Calculated properties

| Compound | Space group | Case | Theory | Remark | Result |
|---|---|---|---|---|---|
| CrMnV4 | P4/mmm, #123 | ε_biax = -1.2% in the (100) plane | HSE06 | - | density of electronic states g(E) within roughly 0.2 eV on either side of the Fermi level 0.525 states/eV per atom |
| Sc4AsSe4 | C2/m | - | HSEsol | - | density of electronic states g(E) within roughly 0.2 eV on either side of the Fermi level 0.211 states/eV per atom |
| Sb2AgTe4 | P3m1 | - | LDA | - | density of electronic states g(E) within roughly 0.2 eV on either side of the Fermi level 0.473 states/eV per atom |
| CuGe2P3 | Imm2, #44 | - | r2SCAN | - | density of electronic states g(E) within roughly 0.2 eV on either side of the Fermi level 0.046 states/eV per atom; shear modulus (VRH average) 57.92 GPa; E_Hill 143.0 GPa; VRH Poisson's ratio 0.235; aggregate compressional wave velocity VP 6.187 km/s; isotropic aggregate VS 3.643 km/s |
| S4Te2Ti3 | P3m1, #156 | - | rev-vdW-DF2 | - | density of electronic states g(E) within roughly 0.2 eV on either side of the Fermi level 0.425 states/eV per atom |
| Mn2Fe5Pt3 | P2/m | on the lattice of Mn2Fe5Ni3 | PBEsol+SOC | doubtful | density of electronic states g(E) within roughly 0.2 eV on either side of the Fermi level 1.263 states/eV per atom; highest spin moment of any atom 1.678 Bohr magnetons; maximum absolute m_orb over all atomic sites 0.076 Bohr magnetons |
| PtRu4 | Immm, #71 | - | vdW-DF-cx | - | density of electronic states g(E) within roughly 0.2 eV on either side of the Fermi level 0.867 states/eV per atom |
| CaGa6Pt | P4/mmm, #123 | - | OFR2 | - | density of electronic states g(E) within roughly 0.2 eV on either side of the Fermi level 0.280 states/eV per atom |